First-principles data

r²SCAN gives TiFeIr2 in #123 a ρ_calc of 14.5 g cm⁻³.
r²SCAN gives Hf3CuC in #63 a plasma frequency of 2.86 eV, a r.m.s. Fermi speed of 3.70 ×10⁵ m/s, a ρλ of 23.1 ×10⁻¹⁶ Ω m², a lowest free-carrier plasma energy of 2.41 eV, a maximum Drude plasma frequency of 3.53 eV and a ρλ along the most favorable axis of 16.0 ×10⁻¹⁶ Ω m².